Computed values

Calculations on neutral O in an interstitial position (O_{i}) in triclinic Na2B2Se7 in P-1 (44-atom cell) with HSE yield a calculated max. energy gap near EF of 2.522 eV and a calculated energy of the lowest unoccupied state relative to the highest occupied state of 2.522 eV.
With HISS, we obtain for Hf4Ta4Ga3Si in P2 a calculated band gap Eg of 0.0 eV.
Calculations on monoclinic Mo2S2SeTe in C2/m with r2SCAN+rVV10 yield a cell volume per atom of 21 Å³ per atom.
Calculations on Zr incorporated on the Ti sublattice (Zr_{Ti}) in orthorhombic TiCaO3 in Pnma (1 in 8) with r²SCAN yield a unit-cell parameter a of 5.501 angstrom, a b lattice parameter of 7.670 angstrom, a cell parameter along the c axis of 5.392 angstrom, a mean distance between the dopant and its 6 nearest neighbours of 2.064 angstrom and a ΔV_atom/V_atom of 2.106 %.
Calculations on orthorhombic InZr2N in Cmcm with HSE yield an average DOS within approximately ±0.2 eV of the Fermi level of 0.443 states/eV per atom.
Calculations on the (110) surface of tetragonal AlFe2W in P4/mmm (16.1 Å film) with HSE yield a calculated band gap Eg of 0.0 eV.
Calculations on the (11-20) surface of PtCuAl3 in P3m1 (4.2 Å film) with r²SCAN yield an average nearest-neighbor distance ⟨dNN⟩ of 2.501 angstrom, a geometric slab thickness excluding atomic radii of 2.187 angstrom and a smallest interatomic separation of 2.487 angstrom.
With r²SCAN, we obtain for Ta3Si in I-4 a calculated band gap Eg of 0.0 eV. As measured, Ta3Si (A15, Pm-3n) has a band gap of 0 eV (a metal, no gap).